Computed values

Crystal  Symmetry  System  Theory  Result
Cu3SbTe4  I-42m  -  r²SCAN  unit-cell parameter a 6.075 Å; c-axis length 12.10 Å
trigonal Pt-Pd-Cu compound Pt4PdCu7  P-3m1, no. 164  -  r²SCAN  unit-cell parameter a 2.697 Å; c-axis length 25.27 Å
In4AlP4Sb  I-4m2  Ge substituting for P (next to 4 In), 1 in 12  r²SCAN  unit-cell parameter a 4.179 Å; c-axis length 30.27 Å; ⟨dNN⟩ (dopant site, 4-fold coordination) 2.578 Å; change in average atomic volume 0.694 %
monoclinic Zn3Al2Si3N8  Pm, no. 6  C incorporated on the N sublattice (site 7 of 8), dopant: C, 12.5%  r²SCAN  unit-cell parameter a 5.359 Å; cell length b 3.055 Å; c-axis length 10.31 Å; ⟨dNN⟩ (dopant site, 4-fold coordination) 1.910 Å; change in average atomic volume -0.735 %
tetragonal Ir-Zn-Ga compound Ir2Zn2Ga  P4/mbm, no. 127  Al incorporated on the Zn sublattice, 1/12 substitution  r²SCAN  unit-cell parameter a 6.295 Å; c-axis length 3.851 Å; ⟨dNN⟩ (dopant site, 15-fold coordination) 2.965 Å; change in average atomic volume -0.173 %
tetragonal rubidium manganese selenide (RbMnSe2)  I-4m2, no. 119  -  PBEsol  unit-cell parameter a 3.936 Å; c-axis length 13.86 Å
CaCu3  R-3m  -  r²SCAN  unit-cell parameter a 4.126 Å; c-axis length 14.74 Å; D_calc 5.291 g cm⁻³; average nearest-neighbor distance ⟨dNN⟩ 2.524 Å; minimum interatomic distance 2.415 Å
RuAgO4  C2/c  -  PBEsol  unit-cell parameter a 7.173 Å; cell length b 11.67 Å; c-axis length 5.073 Å
Ti2CAs  R-3m  -  r²SCAN  unit-cell parameter a 3.239 Å; c-axis length 17.69 Å
trigonal hafnium tin selenide (HfSnSe4)  P-3m1, no. 164  Cl incorporated on the Se sublattice (next to 3 Sn), 1/16 substitution  r²SCAN+D3(BJ)  unit-cell parameter a 3.792 Å; c-axis length 12.44 Å; ⟨dNN⟩ (dopant site, 3-fold coordination) 2.786 Å; change in average atomic volume 0.340 %
PbCl2-type CaF2  -  Ba incorporated on the Ca sublattice, dopant: Ba, 6.25%  HSE06  unit-cell parameter a 6.012 Å; cell length b 3.656 Å; c-axis length 7.083 Å; ⟨dNN⟩ (dopant site, 7-fold coordination) 2.583 Å; change in average atomic volume 3.205 %
AgBr3  R-3m  -  r²SCAN  unit-cell parameter a 4.231 Å; c-axis length 24.24 Å; D_calc 4.607 g cm⁻³; average nearest-neighbor distance ⟨dNN⟩ 2.640 Å; minimum interatomic distance 2.570 Å